{"compound": "ordered Hf0.5Zr0.5O2", "space_group": "No. 2", "system": "Zn replacing Hf (Zn(Hf)), chemically ordered alloy", "method": "HSE06", "remark": "this charge state isn't settled", "distance from the Zn atom to its nearest neighbour, O (charge 0) [Å]": 1.99, "displacement of the Zn atom from the lattice site (charge 0) [Å]": 0.21, "distance from the Zn atom to its nearest neighbour, O (charge -2) [Å]": 2.00, "displacement of the Zn atom from the lattice site (charge -2) [Å]": 0.14}